Relaxed structures from a DFT study of these cases:
- an In dangling bond (backed by two P and one O) with added H near the interface of HfO2 on In-terminated InP(001)
- an In dangling bond (backed by two P and one O) near the interface of HfO2 on In-terminated InP(001)

They can include metastable forms and reference structures, such as a clean host or a free molecule. Learned potentials proposed many of the starting structures, and made any amorphous part.

A periodic cell (H3Hf40In48O91P40, net moment 1 μB), relaxed in HSE06:
222
Lattice="11.8136 0 0 0 11.8136 0 -0.8021 0.7051 27.9106" pbc="T T T"
O 1.341 1.626 0.219
In 9.139 5.611 0.178
In 11.717 8.834 0.243
H 9.505 10.488 0.151
In 5.283 9.324 0.264
In 8.74 0.178 0.61
In 11.543 3.131 0.759
In 2.729 0.153 1.15
P 7.172 4.498 1.509
P 10.063 7.504 1.639
P 4.029 7.568 1.609
P 1.34 4.834 1.667
P 6.936 10.565 1.784
P 4.321 1.919 1.867
P 1.059 10.366 2.001
P 10.031 1.684 2.141
In 5.638 6.062 2.965
In 8.488 9.016 3.091
In 2.643 3.332 3.239
In 11.577 6.093 3.203
In 5.599 0.215 3.344
In 8.441 3.201 3.342
In 2.667 8.914 3.333
In 11.498 0.125 3.484
P 7.029 7.529 4.575
P 1.247 1.706 4.722
P 4.213 4.711 4.671
P 10.033 4.659 4.699
P 9.935 10.402 4.736
P 7.056 1.673 4.819
P 1.148 7.525 4.795
P 4.091 10.513 4.752
In 8.452 6.056 6.092
In 2.629 0.187 6.236
In 8.566 0.158 6.206
In 11.499 3.14 6.17
In 5.545 3.167 6.21
In 2.708 6.102 6.195
In 5.611 9.008 6.152
In 11.437 8.976 6.27
P 1.195 4.615 7.624
P 7.078 10.493 7.648
P 10.057 1.63 7.667
P 4.094 1.69 7.682
P 7.031 4.606 7.678
P 4.135 7.588 7.694
P 1.132 10.526 7.689
P 9.717 7.267 7.963
H 8.893 6.419 8.815
In 8.563 3.124 9.107
In 2.625 3.171 9.146
In 5.606 12.007 9.067
In -0.209 6.036 9.193
In 5.588 6.104 9.188
In 2.626 9.064 9.151
In 8.502 9.113 9.244
In 11.512 11.99 9.207
P 7.088 1.615 10.568
P 1.158 1.722 10.637
P 10.053 4.571 10.597
P 4.135 10.567 10.554
P 4.027 4.676 10.659
P 1.154 7.596 10.66
P 7.068 7.561 10.682
P 10.093 10.449 10.708
In 5.538 3.096 11.946
In 5.565 9.088 12.042
In 2.676 12.049 12.011
In -0.257 3.235 12.144
In 8.585 6.019 12.092
In 8.541 11.921 12.061
In 2.527 6.133 12.226
In -0.334 8.912 12.306
P 9.999 1.679 13.438
P 6.992 4.526 13.419
P 1.31 10.547 13.498
P 4.162 1.657 13.564
P 4.092 7.715 13.555
P 7.044 10.489 13.566
P 9.987 7.332 13.733
P 0.964 4.771 13.767
In 2.844 3.438 14.739
In 11.353 11.859 14.697
In 8.308 2.906 14.831
In 5.621 6.133 14.779
In 8.406 8.888 14.994
In 5.773 12.117 15.036
In 2.969 9.41 15.079
O 10.184 10.18 15.167
O 3.997 5.073 15.591
In 11.013 6.011 15.779
O 7.197 1.516 15.911
O 9.479 4.317 15.869
O 7.075 7.175 15.876
O 4.476 10.658 15.998
H 2.166 8.973 16.531
O -0.393 7.941 16.724
O 2.518 3.08 16.786
O -0.21 11.827 16.752
O 0.951 5.65 17.125
O 8.61 9.051 17.143
Hf 10.71 9.864 17.05
Hf 3.114 5.112 17.417
O 5.055 1.164 17.618
O 6.995 3.63 17.703
Hf 8.927 4.091 17.773
O 2.993 7.113 17.848
O 6.81 11.252 17.783
O 9.097 2.05 17.899
O 10.264 5.752 17.895
Hf 7.186 7.42 17.861
Hf 4.831 10.87 17.94
O -0.059 2.82 17.953
Hf 7.09 1.531 18.144
Hf 3.391 2.029 18.243
Hf 0.975 7.555 18.223
O 4.389 3.873 18.344
O 5.813 8.824 18.254
O 0.592 9.548 18.331
O 9.746 11.127 18.315
Hf 10.908 1.083 18.38
O 5.48 6.336 18.389
O 2.928 11.796 18.416
Hf 0.069 4.55 18.791
O 7.852 5.615 18.91
Hf 8.094 10.198 19.033
O 2.04 4.84 19.196
Hf 5.985 4.572 19.437
Hf 4.243 7.68 19.417
O 8.501 7.989 19.389
O 3.981 9.79 19.529
O 9.924 4.164 19.592
O 0.435 11.895 19.61
Hf 1.863 10.45 19.671
O 6.29 2.595 19.842
O -0.215 6.852 19.858
O 2.137 8.195 19.94
O 7.708 12.284 19.888
Hf 9.516 6.331 19.99
O 3.081 2.476 20.159
O 10.393 1.497 20.51
O 4.14 5.619 20.515
O 6.793 9.828 20.635
O 9.48 10.154 20.613
O 5.002 12.12 20.695
O 0.31 4.061 20.775
Hf 2.314 4.303 21.156
O 0.544 9.902 21.342
Hf 10.951 11.478 21.255
Hf 6.757 1.415 21.406
O 4.845 8.005 21.37
Hf 4.965 10.224 21.431
Hf 10.239 3.299 21.464
O 6.494 5.015 21.474
O 2.829 11.099 21.491
O 9.304 5.233 21.715
Hf 1.004 7.803 21.719
Hf 3.385 1.267 21.773
O 8.238 2.758 22.042
Hf 8.203 9.913 22.137
O 1.981 2.688 22.319
Hf 5.011 6.137 22.327
O 1.829 5.982 22.355
O 5.009 2.115 22.539
O 8.2 7.997 22.523
O 6.729 11.425 22.617
O 0.432 12.27 22.613
O -0.446 7.727 22.945
O 9.683 11.2 22.85
O 2.308 8.767 22.971
O 3.928 4.539 23.091
O -0.611 3.379 23.232
Hf 7.867 4.628 23.154
Hf 1.623 10.691 23.261
O 4.64 10.186 23.42
O 2.723 0.75 23.752
Hf 0.756 2.072 23.904
O 6.52 6.066 23.852
O 4.03 6.804 24.125
O 6.572 3.279 24.344
O 9.086 5.959 24.316
O 8.032 9.861 24.284
O -0.053 10.027 24.314
Hf 4.627 3.016 24.418
Hf 2.218 5.676 24.4
Hf 8.044 7.76 24.497
O 8.975 3.462 24.579
Hf 6.246 10.911 24.62
O 2.176 3.597 24.682
O 10.84 0.91 24.754
O 0.176 5.905 24.815
O 5.991 8.464 24.787
Hf 3.742 8.808 24.781
Hf 9.885 10.805 24.822
O 5.206 0.914 24.935
Hf -0.111 8.047 24.913
O 2.466 10.373 25.113
Hf 10.42 4.689 25.204
O 1.961 7.61 25.262
O 7.954 12.059 25.265
O 9.8 8.586 25.39
Hf 7.845 2.168 25.614
Hf 5.495 6.549 25.707
Hf 3.39 12.095 25.774
O 1.43 1.236 25.906
O -0.079 3.237 25.86
O 4.984 4.615 25.979
O 4.835 10.444 26.111
O 3.713 2.394 26.399
O 7.344 6.876 26.398
Hf -0.612 1.212 26.641
O 4.163 7.759 26.633
Hf 1.848 3.282 26.663
O 2.231 5.242 26.675
O 10.671 11.083 26.773
O 9.419 2.043 26.963
O 0.227 8.211 27.074
O 9.801 5.06 27.156
O 6.747 2.263 27.305
In 2.032 7.183 27.482
O 3.122 11.608 27.749
In 5.134 3.471 27.817

A periodic cell (H3Hf40In48O91P40, charge -1), relaxed in HSE06:
222
Lattice="11.8136 0 0 0 11.8136 0 -0.8021 0.7051 27.9106" pbc="T T T"
O 1.332 1.638 0.215
In 9.131 5.614 0.193
In 11.737 8.84 0.265
In 5.287 9.352 0.292
H 9.616 10.54 0.303
In 8.768 0.226 0.646
In 11.572 3.162 0.805
In 2.731 0.165 1.166
P 7.172 4.485 1.502
P 10.079 7.502 1.631
P 4.012 7.588 1.599
P 1.343 4.87 1.713
P 6.948 10.607 1.77
P 4.324 1.921 1.882
P 1.071 10.377 2.018
P 10.033 1.748 2.176
In 5.634 6.067 2.927
In 8.494 9.023 3.052
In 2.654 3.343 3.265
In 11.523 6.074 3.264
In 5.583 0.188 3.384
In 8.462 3.28 3.409
In 2.712 8.956 3.374
In 11.499 0.154 3.485
P 7.05 7.509 4.458
P 1.253 1.716 4.735
P 4.222 4.736 4.681
P 9.938 10.419 4.721
P 7.062 1.684 4.803
P 9.952 4.765 4.83
P 1.154 7.543 4.774
P 4.184 10.445 4.842
In 11.472 3.173 6.15
In 2.671 0.169 6.208
In 8.563 0.174 6.211
In 5.563 3.173 6.208
In 2.666 6.096 6.206
In 11.496 9.039 6.216
In 8.33 6.293 6.344
In 5.801 8.816 6.315
H 7.061 7.56 7.39
P 1.163 4.611 7.639
P 10.072 1.63 7.666
P 4.088 1.703 7.675
P 7.043 4.557 7.728
P 4.054 7.571 7.724
P 10.076 7.572 7.701
P 7.103 10.546 7.685
P 1.138 10.551 7.68
In 8.563 3.079 9.122
In 2.613 3.177 9.142
In 5.597 6.118 9.144
In 11.53 6.086 9.136
In 8.541 8.999 9.126
In 5.599 12.027 9.067
In 2.575 9.054 9.161
In 11.489 11.971 9.212
P 4.123 10.562 10.539
P 7.078 1.604 10.599
P 1.15 1.714 10.632
P 10.035 4.59 10.571
P 4.026 4.678 10.653
P 7.095 7.543 10.651
P 1.12 7.574 10.67
P 10.065 10.405 10.685
In 5.524 3.102 11.944
In 5.585 9.08 11.995
In 8.545 11.888 12.044
In 2.671 12.042 12.004
In -0.264 3.25 12.115
In 8.572 6.011 12.088
In 2.522 6.121 12.208
In -0.349 8.914 12.292
P 9.996 1.673 13.414
P 6.987 4.517 13.426
P 4.103 7.712 13.522
P 1.306 10.54 13.498
P 4.154 1.652 13.566
P 7.039 10.473 13.561
P 9.979 7.325 13.733
P 0.955 4.767 13.766
In 2.833 3.431 14.733
In 11.348 11.857 14.687
In 8.306 2.885 14.818
In 5.612 6.13 14.765
In 8.399 8.876 14.988
In 5.77 12.106 15.02
In 2.976 9.396 15.056
O 10.173 10.181 15.168
O 3.99 5.07 15.59
In 11.012 6 15.763
O 7.193 1.5 15.913
O 9.477 4.295 15.864
O 7.063 7.165 15.88
O 4.473 10.649 15.999
H 2.177 8.929 16.504
O -0.399 7.933 16.724
O -0.218 11.822 16.748
O 2.517 3.071 16.787
Hf 10.705 9.855 17.043
O 0.952 5.643 17.124
O 8.605 9.041 17.144
Hf 3.112 5.102 17.415
O 5.053 1.153 17.628
O 6.992 3.616 17.707
Hf 8.925 4.077 17.764
O 6.808 11.239 17.789
O 9.096 2.036 17.9
O 10.262 5.738 17.885
O 2.993 7.101 17.852
Hf 7.182 7.41 17.858
Hf 4.828 10.86 17.938
O -0.057 2.807 17.955
Hf 7.088 1.518 18.145
Hf 3.388 2.02 18.245
Hf 0.973 7.548 18.216
O 4.389 3.864 18.344
O 5.808 8.813 18.256
O 0.598 9.543 18.322
O 9.746 11.113 18.319
Hf 10.907 1.07 18.378
O 5.478 6.326 18.395
O 2.925 11.787 18.418
Hf 0.068 4.542 18.786
O 7.851 5.604 18.903
Hf 8.093 10.185 19.036
O 2.039 4.823 19.195
Hf 5.985 4.56 19.436
Hf 4.241 7.67 19.419
O 8.499 7.978 19.39
O 3.978 9.781 19.531
O 9.922 4.153 19.584
O 0.433 11.885 19.611
Hf 1.861 10.44 19.671
O 6.287 2.583 19.846
O -0.219 6.841 19.849
O 2.132 8.186 19.94
O 7.705 12.273 19.893
Hf 9.514 6.318 19.983
O 3.08 2.465 20.161
O 10.389 1.483 20.509
O 4.133 5.609 20.517
O 6.789 9.818 20.638
O 9.477 10.142 20.617
O 4.999 12.109 20.701
O 0.305 4.055 20.771
Hf 2.309 4.292 21.157
O 0.541 9.891 21.34
Hf 10.948 11.467 21.258
Hf 6.752 1.404 21.41
O 4.842 7.995 21.372
Hf 4.961 10.212 21.436
Hf 10.235 3.287 21.458
O 6.492 5.003 21.471
O 2.826 11.088 21.494
O 9.299 5.223 21.709
Hf 1.003 7.793 21.721
Hf 3.381 1.258 21.779
O 8.236 2.746 22.045
Hf 8.199 9.904 22.142
O 1.976 2.677 22.319
Hf 5.009 6.124 22.328
O 1.824 5.97 22.358
O 5.005 2.104 22.542
O 8.194 7.988 22.524
O 6.725 11.415 22.623
O 0.428 12.257 22.616
O -0.447 7.717 22.945
O 9.679 11.192 22.853
O 2.304 8.757 22.97
O 3.928 4.526 23.091
O -0.618 3.352 23.215
Hf 7.869 4.616 23.158
Hf 1.621 10.68 23.265
O 4.638 10.17 23.424
O 2.719 0.74 23.754
O 6.519 6.053 23.85
Hf 0.747 2.063 23.908
O 4.029 6.793 24.122
O 6.572 3.266 24.34
O 9.086 5.948 24.314
O 8.028 9.85 24.285
O -0.056 10.016 24.313
Hf 4.624 3.008 24.425
Hf 2.214 5.668 24.407
Hf 8.041 7.748 24.499
O 8.974 3.457 24.592
Hf 6.24 10.895 24.629
O 2.174 3.589 24.681
O 10.834 0.899 24.759
O 0.167 5.895 24.82
O 5.991 8.454 24.792
Hf 3.739 8.793 24.796
Hf 9.883 10.795 24.828
O 5.205 0.9 24.94
Hf -0.113 8.038 24.918
O 2.463 10.362 25.116
Hf 10.409 4.686 25.235
O 1.958 7.599 25.262
O 7.949 12.035 25.284
O 9.795 8.574 25.383
Hf 7.838 2.151 25.616
Hf 5.495 6.532 25.71
O -0.082 3.222 25.84
Hf 3.386 12.086 25.781
O 1.425 1.225 25.91
O 4.975 4.6 25.973
O 4.827 10.43 26.119
O 3.709 2.385 26.395
O 7.348 6.856 26.392
Hf -0.619 1.207 26.649
O 4.16 7.729 26.626
Hf 1.845 3.272 26.663
O 2.213 5.234 26.678
O 10.673 11.072 26.77
O 9.408 2.029 26.964
O 0.224 8.215 27.066
O 9.812 5.061 27.174
O 6.746 2.263 27.299
In 2.018 7.177 27.499
In 5.135 3.463 27.833
O 3.117 11.619 27.753

A periodic cell (H3Hf40In48O91P40, net moment 1 μB), relaxed in HSE06:
222
Lattice="11.8136 0 0 0 11.8136 0 -0.8021 0.7051 27.9106" pbc="T T T"
O 1.327 1.634 0.222
In 9.133 5.603 0.171
In 11.697 8.837 0.243
In 5.269 9.334 0.269
H 9.605 10.509 0.308
In 8.764 0.207 0.617
In 11.569 3.178 0.752
In 2.721 0.158 1.149
P 7.156 4.505 1.503
P 10.05 7.497 1.64
P 3.989 7.584 1.593
P 1.347 4.867 1.699
P 6.935 10.586 1.76
P 4.307 1.931 1.862
P 1.042 10.378 1.991
P 10.024 1.767 2.116
In 5.597 6.071 2.926
In 8.471 9.021 3.072
In 11.546 6.095 3.225
In 5.595 0.228 3.331
In 2.644 3.342 3.255
In 2.645 8.926 3.33
In 11.494 0.2 3.418
In 8.43 3.238 3.358
P 6.969 7.538 4.519
P 9.927 10.488 4.648
P 1.243 1.718 4.721
P 4.213 4.73 4.676
P 10.012 4.681 4.749
P 4.08 10.522 4.736
P 7.051 1.685 4.814
P 1.138 7.528 4.808
In 8.382 6.105 6.074
In 5.596 9.014 6.136
In 11.48 9.13 6.123
In 2.631 0.195 6.229
In 8.549 0.156 6.204
In 11.496 3.135 6.187
In 5.56 3.192 6.212
In 2.699 6.094 6.223
P 9.643 7.888 7.347
P 1.245 4.546 7.637
P 7.043 10.503 7.639
P 10.055 1.612 7.669
P 4.117 1.683 7.667
P 7.061 4.629 7.699
P 4.142 7.583 7.697
P 1.138 10.519 7.687
H 10.517 6.965 8.126
In 8.575 3.106 9.117
In 5.599 12.004 9.061
In 2.659 3.123 9.157
In 5.579 6.089 9.199
In 2.623 9.033 9.163
In 8.465 9.101 9.214
In 11.5 11.966 9.216
In -0.088 5.912 9.306
P 7.096 1.594 10.569
P 1.163 1.692 10.641
P 10.052 4.531 10.63
P 4.141 10.548 10.551
P 4.037 4.653 10.674
P 7.101 7.525 10.667
P 1.204 7.57 10.723
P 10.09 10.399 10.697
In 5.556 3.077 11.954
In 5.593 9.071 12.028
In 2.685 12.023 12.019
In 8.602 5.995 12.113
In 8.559 11.896 12.055
In -0.24 3.205 12.165
In 2.575 6.119 12.276
In -0.319 8.887 12.32
P 10.01 1.647 13.446
P 7.005 4.504 13.433
P 1.322 10.525 13.51
P 4.172 1.639 13.566
P 4.149 7.705 13.577
P 7.059 10.472 13.564
P 9.995 7.318 13.746
P 0.978 4.752 13.778
In 2.856 3.416 14.747
In 11.368 11.837 14.708
In 8.325 2.881 14.837
In 5.646 6.105 14.807
In 8.413 8.873 15.004
In 5.784 12.098 15.035
In 2.99 9.39 15.083
O 10.191 10.162 15.177
O 4.003 5.059 15.601
In 11.012 5.998 15.79
O 7.198 1.502 15.918
O 9.487 4.301 15.877
O 7.104 7.151 15.895
O 4.482 10.652 16.004
H 2.172 8.949 16.526
O -0.397 7.93 16.735
O 2.516 3.068 16.793
O -0.208 11.816 16.764
O 0.947 5.64 17.131
Hf 10.71 9.855 17.062
O 8.609 9.048 17.155
Hf 3.107 5.101 17.421
O 5.053 1.158 17.628
O 6.99 3.625 17.706
Hf 8.922 4.085 17.778
O 6.809 11.246 17.786
O 9.095 2.045 17.904
O 10.259 5.744 17.905
O 2.991 7.101 17.854
Hf 7.188 7.413 17.875
Hf 4.83 10.864 17.947
O -0.056 2.812 17.961
Hf 7.087 1.525 18.148
Hf 0.973 7.545 18.23
Hf 3.388 2.02 18.251
O 5.81 8.818 18.256
O 0.594 9.539 18.335
O 9.744 11.124 18.322
Hf 10.907 1.076 18.385
O 4.383 3.868 18.352
O 5.48 6.33 18.396
O 2.925 11.788 18.421
Hf 0.064 4.541 18.8
O 7.849 5.607 18.922
Hf 8.091 10.194 19.036
O 2.034 4.834 19.203
Hf 5.979 4.566 19.442
Hf 4.24 7.673 19.421
O 8.501 7.982 19.399
O 3.977 9.783 19.534
O 9.919 4.153 19.598
O 0.432 11.888 19.616
Hf 1.861 10.444 19.676
O 6.286 2.589 19.847
O -0.218 6.846 19.866
O 2.134 8.188 19.946
O 7.703 12.277 19.893
Hf 9.512 6.323 19.999
O 3.073 2.472 20.165
O 10.389 1.491 20.514
O 4.133 5.618 20.518
O 6.787 9.823 20.635
O 9.477 10.146 20.616
O 4.993 12.115 20.696
O 0.302 4.056 20.784
Hf 2.307 4.298 21.164
O 0.538 9.896 21.345
Hf 10.945 11.472 21.259
Hf 6.749 1.407 21.408
O 4.84 8.002 21.376
Hf 4.959 10.219 21.436
Hf 10.231 3.292 21.47
O 6.484 5.007 21.479
O 2.823 11.092 21.496
O 9.295 5.222 21.72
Hf 0.992 7.798 21.72
Hf 3.375 1.261 21.776
O 8.23 2.749 22.048
Hf 8.196 9.905 22.135
O 1.971 2.682 22.324
Hf 5.002 6.135 22.33
O 1.82 5.978 22.36
O 4.998 2.109 22.54
O 8.191 7.989 22.519
O 6.715 11.414 22.619
O 0.425 12.266 22.616
O 9.669 11.204 22.849
O -0.461 7.721 22.943
O 2.294 8.76 22.978
O 3.915 4.535 23.09
O -0.623 3.381 23.244
Hf 7.853 4.619 23.157
Hf 1.615 10.684 23.264
O 4.623 10.181 23.424
O 2.716 0.749 23.757
Hf 0.747 2.065 23.91
O 6.51 6.065 23.854
O 4.021 6.802 24.127
O 6.554 3.278 24.341
O 9.076 5.95 24.312
O 8.025 9.852 24.277
O -0.065 10.02 24.31
Hf 4.61 3.011 24.416
Hf 2.209 5.674 24.403
Hf 8.035 7.752 24.493
O 8.955 3.452 24.587
Hf 6.236 10.892 24.623
O 2.165 3.596 24.685
O 10.832 0.908 24.754
O 0.168 5.902 24.809
O 5.984 8.468 24.789
Hf 3.728 8.804 24.788
Hf 9.874 10.8 24.82
O 5.205 0.907 24.939
Hf -0.125 8.043 24.911
O 2.453 10.371 25.118
Hf 10.415 4.677 25.187
O 1.949 7.606 25.269
O 7.941 12.035 25.284
O 9.787 8.58 25.386
Hf 7.818 2.152 25.608
Hf 5.485 6.547 25.709
Hf 3.385 12.092 25.774
O 1.419 1.233 25.91
O -0.092 3.232 25.866
O 4.966 4.615 25.976
O 4.821 10.438 26.114
O 3.705 2.391 26.394
O 7.336 6.872 26.394
Hf -0.627 1.209 26.643
O 4.155 7.753 26.634
Hf 1.841 3.277 26.665
O 2.208 5.238 26.686
O 10.658 11.078 26.764
O 9.391 2.015 26.956
O 9.806 5.067 27.144
O 0.201 8.209 27.071
O 6.735 2.264 27.302
In 2.007 7.184 27.481
O 3.114 11.617 27.749
In 5.126 3.474 27.815
